* BiNaSSe (R3m): evGW0@r2SCAN theoretical E_g (direct) 2.278 eV
* ZrIr2Zn (P4/mmm), +1.5% biaxial strain in the (110) plane: r2SCAN+SOC average volume per atom 15.8 Å3/atom